sphalerite ZnSe was studied in r2SCAN, quasi-harmonic to first order, where its average linear CTE at 300 K (r2SCAN) equals 7.9 ×10⁻⁶ K⁻¹, its r2SCAN average linear TEC in the range 300–1000 K equals 8.4 ×10⁻⁶ K⁻¹, its r2SCAN-calculated mean Grüneisen constant at 300 K equals 0.88 and its thermal pressure coefficient αK_T at 300 K calculated with r²SCAN equals 1.52 MPa/K. Experimentally, it has a linear thermal expansion coefficient of 7.2 10⁻⁶/K (sphalerite) and a Grüneisen parameter of 0 (zincblende, low-temperature limit, from thermal expansion).

Within r2SCAN meta-GGA, NaGe$_2$N$_3$ in Imm2, No. 44 is found to have a mass density of 4.77 g/cm^3, an energy relative to competing phases of 75 meV/atom and an atomisation energy per atom of 4.13 eV/atom.

TiB$_2$O$_5$ in C2, No. 5 was studied in r2SCAN+rVV10, where its net magnetization equals 0.00 μB per atom.

Within r2SCAN meta-GGA, CsSn$_3$ in P6$_3$/mmc, No. 194 is found to have an E$_{form}$ of -0.18 eV/atom.

HfPdGe in F$\bar{4}$3m, No. 216 was studied in r2SCAN+rVV10, where its E$_{form}$ equals -0.78 eV/atom.

Sr$_2$NiCu$_3$Ga$_2$ in R3m, No. 160 was studied in r2SCAN+rVV10, where its E$_{form}$ equals -0.28 eV/atom.

Within r2SCAN+rVV10, PtRhSeBr5 in P-1 is found to have an E$_{form}$ of -0.46 eV/atom.

Within r2SCAN+rVV10, Zr$_3$PSBr$_3$ in P3m1, No. 156 (remark: the magnetic order is undecided) is found to have a net magnetization of 0.13 μB per atom.